compound & space group & method & result \\
\hline
Li$_3$PaV$_2$Te$_6$ & C2/m & r2SCAN+rVV10 & size of the spin moment per vanadium atom with spin-orbit interaction included 2.51 μB \\
PaIBr & C2/m & r2SCAN+rVV10 & size of the spin moment per protactinium atom with spin-orbit interaction included 0.96 μB \\